Simulation summary

Compound, Space group, System, Theory, Remark, Result
CaErSe2, P4/mmm, -, r²SCAN, 4f moments left out, magnetic moment per atom 0.00 Bohr magnetons per atom
ZnBeO2, "P41212, tetragonal", "wavelength: 193, thickness: 1200, diameter: 40, bias: 3, gap: HSE06, bands: semilocal, electron mobility: 186", AMSET (on r²SCAN's bands), with an input set by hand, hole mobility in the photodiode 10.6 cm2/V·s
Mg31NiO32, R-3m, -, r²SCAN+U, -, atomic volume 9.3 A^3/atom
CaY3Te3I2, "P3m1, trigonal", -, r²SCAN+rVV10, -, polarization-dependent reflectance difference (555 nm) 3 points